Calculations on a free-standing 2D crystal of ordered Cd$_{0.5}$Zn$_{0.5}$Cl$_2$ with DFT (PBE) yield a m$_e$* of 0.45 m₀.
With DFT (PBE), we obtain for Pb3ZrTi2O9 [P4mm] (+1.5% biaxial strain in the (001) plane, other dimensions held) a m$_e$* of 1.01 m₀.
Calculations on La$_2$N$_2$S$_2$Zr [#187] with DFT (PBE) yield a m$_e$* of 0.30 m₀.
Calculations on thortveitite-type cadmium pyrovanadate (biaxial ε$_∥$ = -3.6%, (001) plane) with r2SCAN meta-GGA (remark: doubtful) yield a m$_e$* of 1.73 m₀.
With WC, we obtain for ordered Ba$_{0.25}$Sr$_{0.75}$F$_2$ [#166] (+1% (0001) biaxial strain, out-of-plane dimension fixed) a m$_e$* of 0.50 m₀.
Calculations on GeSiC2 [P-4m2] (-0.75% biaxial strain in the (001) plane) with GFN1-xTB (tight binding) yield a m$_e$* of 0.38 m₀.
With DFT (PBE), we obtain for scandium orthoniobate [#115] (remark: doubtful) a m$_e$* of 0.64 m₀.
With mBJ, we obtain for ordered Cd$_{0.5}$Zn$_{0.5}$S [#156] a m$_e$* of 0.30 m₀.
Calculations on ordered W$_{0.25}$Mo$_{0.75}$S$_2$ [#44] (biaxial ε$_∥$ = +1.2%, (010) plane) with PBE+D3(BJ) (remark: doubtful) yield a m$_e$* of 0.63 m₀.
With GFN1-xTB (tight binding), we obtain for WMo$_2$S$_6$ (tungsten molybdenum sulfide) [#8] (biaxial ε$_∥$ = -1.5%, (001) plane) (remark: doubtful) a m$_e$* of 0.80 m₀.
With DFT (PBEsol), we obtain for Na3BaLuSe4 [P-43m] a m$_e$* of 0.30 m₀.
With rev-vdW-DF2, we obtain for HfSnO$_4$ (hafnium tin oxide) [#11] a m$_e$* of 0.42 m₀.
With DFT (PBEsol), we obtain for Au$_2$S$_4$SiZn [#121] (at p = 4 GPa) a m$_e$* of 0.10 m₀.
With DFT (PBE), we obtain for Pb$_4$CdSnTe$_6$ (lead cadmium tin telluride) [#164] (remark: doubtful) a m$_e$* of 0.13 m₀.
Calculations on ordered Sn$_{0.2}$Si$_{0.8}$C [#160] (shear strain of +4.5% between the [1$\bar{1}$00] and [0001] directions) with GFN1-xTB (tight binding) yield a m$_e$* of 0.68 m₀.
With DFT (PBE), we obtain for Al4GaP4Sb [Cm] (-3% biaxial strain in the (001) plane) (remark: doubtful: the gap is so narrow that the bands may be inverted) a m$_e$* of 0.35 m₀.
Calculations on ordered Sr$_{0.5}$Ca$_{0.5}$TiO$_3$ [#63] (biaxial ε$_∥$ = +1%, (001) plane) with PW91 (remark: doubtful) yield a m$_e$* of 0.70 m₀.
With GLLB-SC, we obtain for brannerite-type zinc metavanadate [#12] (under uniaxial strain of -3.6% in the [010] direction) (remark: doubtful) a m$_e$* of 2.76 m₀.
With GLLB-SC, we obtain for elpasolite Cs2LiYCl6 [Fm-3m] (+1% uniaxial strain along [110]) a m$_e$* of 1.30 m₀.
With DFT (PBEsol), we obtain for aluminium tantalate [#12] (-3.6% (001) biaxial strain, out-of-plane dimension fixed) a m$_e$* of 1.06 m₀.
With DFT (PBE), we obtain for Ba3ZrTi2O9 [Pmm2] (+2.4% biaxial strain in the (001) plane) a m$_e$* of 0.80 m₀.
Calculations on lanthanum scandium oxide [#167] (at p = 3 GPa) with DFT (PBEsol) yield a m$_e$* of 1.05 m₀.
Calculations on PbFCl-type BaFI ([100] axis strained by +1.6%, remaining dimensions unchanged) with PBE+D3 yield a m$_e$* of 0.47 m₀.
Calculations on LiYSe$_2$ (lithium yttrium selenide) [#166] with revTPSS yield a m$_e$* of 0.40 m₀.